Relaxed structures from a DFT study of OCHC(C)CHO adsorbed on Ir(100)

They can include metastable forms and reference structures, such as a clean host or a free molecule. Learned potentials proposed many of the starting structures, and made any amorphous part.

A slab (C4H2Ir80O2), relaxed in rev-vdW-DF2 with the first 48 atoms held:
88
Lattice="10.9144 0 0 0 10.9144 0 0 0 25" pbc="T T F"
Ir 0 0 6
Ir 2.729 0 6
Ir 5.457 0 6
Ir 8.186 0 6
Ir 0 2.729 6
Ir 2.729 2.729 6
Ir 5.457 2.729 6
Ir 8.186 2.729 6
Ir 0 5.457 6
Ir 2.729 5.457 6
Ir 5.457 5.457 6
Ir 8.186 5.457 6
Ir 0 8.186 6
Ir 2.729 8.186 6
Ir 5.457 8.186 6
Ir 8.186 8.186 6
Ir 1.364 1.364 7.929
Ir 4.093 1.364 7.929
Ir 6.822 1.364 7.929
Ir 9.55 1.364 7.929
Ir 1.364 4.093 7.929
Ir 4.093 4.093 7.929
Ir 6.822 4.093 7.929
Ir 9.55 4.093 7.929
Ir 1.364 6.822 7.929
Ir 4.093 6.822 7.929
Ir 6.822 6.822 7.929
Ir 9.55 6.822 7.929
Ir 1.364 9.55 7.929
Ir 4.093 9.55 7.929
Ir 6.822 9.55 7.929
Ir 9.55 9.55 7.929
Ir 0 0 9.859
Ir 2.729 0 9.859
Ir 5.457 0 9.859
Ir 8.186 0 9.859
Ir 0 2.729 9.859
Ir 2.729 2.729 9.859
Ir 5.457 2.729 9.859
Ir 8.186 2.729 9.859
Ir 0 5.457 9.859
Ir 2.729 5.457 9.859
Ir 5.457 5.457 9.859
Ir 8.186 5.457 9.859
Ir 0 8.186 9.859
Ir 2.729 8.186 9.859
Ir 5.457 8.186 9.859
Ir 8.186 8.186 9.859
Ir 1.363 1.36 11.816
Ir 4.093 1.364 11.807
Ir 6.823 1.368 11.816
Ir 9.55 1.364 11.816
Ir 1.369 4.089 11.8
Ir 4.097 4.094 11.816
Ir 6.824 4.095 11.823
Ir 9.54 4.097 11.818
Ir 1.36 6.832 11.818
Ir 4.093 6.821 11.816
Ir 6.826 6.811 11.819
Ir 9.55 6.821 11.796
Ir 1.362 9.548 11.823
Ir 4.089 9.549 11.816
Ir 9.561 9.545 11.819
Ir 6.818 9.554 11.801
Ir 2.731 0.002 13.636
Ir 5.457 0.001 13.636
Ir 10.913 0.016 13.629
Ir 0.004 2.739 13.626
Ir 2.729 2.728 13.636
Ir 5.455 2.727 13.636
Ir 8.188 2.712 13.629
Ir 2.718 5.454 13.626
Ir 5.441 5.459 13.629
Ir 2.746 8.184 13.629
Ir 5.468 8.189 13.626
Ir 8.182 10.903 13.626
Ir 0.019 5.439 13.673
Ir 8.168 8.204 13.674
Ir 8.181 5.452 13.837
Ir 0.005 8.19 13.837
C 9.55 6.822 14.622
O 7.921 5.178 15.919
O 0.28 8.45 15.919
C 9.557 6.815 16.087
C 8.66 5.911 16.668
C 10.461 7.711 16.668
H 8.541 5.78 17.752
H 10.592 7.832 17.752

A slab (C4H2Ir80O2), relaxed in rev-vdW-DF2 with the first 48 atoms held:
88
Lattice="10.9144 0 0 0 10.9144 0 0 0 25" pbc="T T F"
Ir 0 0 6
Ir 2.729 0 6
Ir 5.457 0 6
Ir 8.186 0 6
Ir 0 2.729 6
Ir 2.729 2.729 6
Ir 5.457 2.729 6
Ir 8.186 2.729 6
Ir 0 5.457 6
Ir 2.729 5.457 6
Ir 5.457 5.457 6
Ir 8.186 5.457 6
Ir 0 8.186 6
Ir 2.729 8.186 6
Ir 5.457 8.186 6
Ir 8.186 8.186 6
Ir 1.364 1.364 7.929
Ir 4.093 1.364 7.929
Ir 6.822 1.364 7.929
Ir 9.55 1.364 7.929
Ir 1.364 4.093 7.929
Ir 4.093 4.093 7.929
Ir 6.822 4.093 7.929
Ir 9.55 4.093 7.929
Ir 1.364 6.822 7.929
Ir 4.093 6.822 7.929
Ir 6.822 6.822 7.929
Ir 9.55 6.822 7.929
Ir 1.364 9.55 7.929
Ir 4.093 9.55 7.929
Ir 6.822 9.55 7.929
Ir 9.55 9.55 7.929
Ir 0 0 9.859
Ir 2.729 0 9.859
Ir 5.457 0 9.859
Ir 8.186 0 9.859
Ir 0 2.729 9.859
Ir 2.729 2.729 9.859
Ir 5.457 2.729 9.859
Ir 8.186 2.729 9.859
Ir 0 5.457 9.859
Ir 2.729 5.457 9.859
Ir 5.457 5.457 9.859
Ir 8.186 5.457 9.859
Ir 0 8.186 9.859
Ir 2.729 8.186 9.859
Ir 5.457 8.186 9.859
Ir 8.186 8.186 9.859
Ir 1.368 1.375 11.818
Ir 4.093 1.364 11.796
Ir 6.816 1.353 11.819
Ir 9.55 1.364 11.816
Ir 1.366 4.09 11.823
Ir 4.082 4.088 11.819
Ir 6.825 4.096 11.801
Ir 9.554 4.091 11.816
Ir 1.365 6.817 11.816
Ir 4.092 6.821 11.816
Ir 6.82 6.825 11.816
Ir 9.55 6.821 11.807
Ir 1.359 9.545 11.8
Ir 4.103 9.554 11.818
Ir 6.819 9.552 11.822
Ir 9.546 9.55 11.816
Ir 8.202 0.001 13.629
Ir 8.175 2.731 13.626
Ir 10.897 2.726 13.629
Ir 5.46 5.446 13.626
Ir 2.73 5.473 13.629
Ir 8.186 5.457 13.636
Ir 10.912 5.458 13.637
Ir 2.725 8.196 13.626
Ir 5.455 8.168 13.628
Ir 8.187 8.183 13.637
Ir 10.913 8.184 13.636
Ir 0.011 10.91 13.626
Ir 5.476 2.747 13.674
Ir 2.71 10.896 13.674
Ir 2.724 2.733 13.836
Ir 5.461 10.909 13.837
C 4.092 1.363 14.622
O 2.46 3.005 15.919
O 5.728 10.643 15.92
C 4.094 1.367 16.087
C 4.994 0.466 16.668
C 3.196 2.27 16.668
H 5.119 0.341 17.753
H 3.074 2.398 17.752
